| Crystal | Symmetry | Theory | Direct-transition absorption onset at α = 10 × 10⁴ cm⁻¹ [eV] | α_direct at λ = 589 nm [per μm] | η_max of an ideal 0.5 μm thick solar cell (direct transitions only) [%] |
|---|---|---|---|---|---|
| Na3PuV2Se6 | C2/m | r2SCAN shifted to the HSE06 gap | 1.15 | 34 | 29.7 |